NiSe [P4/nmm], sheet, 1 layer | optB86b-vdW (remark: doubtful) | calculated band gap 0.00 eV
CuTe2I [P21/c], (110) surface, 8.0 Å film | TPSS (remark: doubtful: it includes the strain energy of another functional's geometry) | surface energy γ 0.20 J/m²